transition-state theory on ωB97M-V//r2SCAN+rVV10 gives tricarbonyl(cycloheptatriene)molybdenum adsorbed on a full inhibitor layer of ethanol (bound by EtOH + OH* → C2H5O* + H2O; 5.4 per nm²) on amorphous Al2O3 with 7.2 OH/nm² (at a gas pressure of 10 Pa, in a 1.11 nm² simulation cell) (remark: not checked against measurements; one patch of a glass that a learned potential made; the slab has a lower form; with estimated vibrations) a common logarithm of the fraction of sites occupied by the intact molecule at equilibrium at 250 °C, disregarding reactions of -7.5.